Calculated properties

Q: What does DFT (PBEsol) give for Se-site I (I_{Se}) in a sheet of WSSe (substitution level 1/12)?
A: The unit-cell parameter a is 3.210 angstrom, the thickness between the outermost atoms is 3.619 angstrom, the average nearest-neighbor distance at the 3-coordinate dopant site is 2.790 angstrom and the relative change in area per atom is 0.136 %.

Task: estimate the PBE+D3(BJ) result for Se-site I (I_{Se}) (next to 3 Sn) in TaSnSe4 in P-3m1, No. 164 (substitution level 1/16).
Answer: unit-cell parameter a 3.663 angstrom, unit-cell parameter c 12.45 angstrom, average nearest-neighbor distance at the 3-coordinate dopant site 3.014 angstrom and lattice volume change on a per-atom basis 3.780 %

Task: estimate the DFT (r2SCAN) result for Sb substituting for Pb in cotunnite (PbCl2) in Pnma (25% Sb).
Answer: unit-cell parameter a 7.724 angstrom, b lattice parameter 4.666 angstrom, unit-cell parameter c 9.179 angstrom, average nearest-neighbor distance at the 7-coordinate dopant site 3.062 angstrom and lattice volume change on a per-atom basis 3.608 %

Task: estimate the DFT (PBE) result for Al-site Ir (Ir_{Al}) in AlCu in R-3m, No. 166 (substitution level 1/16).
Answer: unit-cell parameter a 2.746 angstrom, unit-cell parameter c 12.55 angstrom, average nearest-neighbor distance at the 12-coordinate dopant site 2.675 angstrom and lattice volume change on a per-atom basis -1.175 %

Task: estimate the DFT (r2SCAN) result for Ge-site P (P_{Ge}) (next to 3 Ge and 1 Si) in Ge2Si3 in C2/m, No. 12 (substitution level 1/12).
Answer: unit-cell parameter a 6.777 angstrom, b lattice parameter 3.900 angstrom, unit-cell parameter c 16.00 angstrom, average nearest-neighbor distance at the 4-coordinate dopant site 2.367 angstrom and lattice volume change on a per-atom basis -0.774 %

Q: What does DFT (r2SCAN) give for InAl4N5 in R-3m, No. 166?
A: The unit-cell parameter a is 2.941 angstrom and the unit-cell parameter c is 36.41 angstrom.

Q: What does DFT (PBE) give for Ti2VCN2 in P-3m1 (remark: doubtful)?
A: The unit-cell parameter a is 2.992 angstrom, the unit-cell parameter c is 7.319 angstrom, the volumetric mass density is 5.463 g cm⁻³, the ⟨dNN⟩ is 2.107 angstrom and the shortest nearest-neighbor distance is 2.084 angstrom.

Q: What does DFT (PBE) give for KNaAu2 in P4/mmm, No. 123?
A: The unit-cell parameter a is 3.779 angstrom, the unit-cell parameter c is 7.536 angstrom, the volumetric mass density is 7.035 g cm⁻³, the ⟨dNN⟩ is 3.167 angstrom and the shortest nearest-neighbor distance is 3.051 angstrom.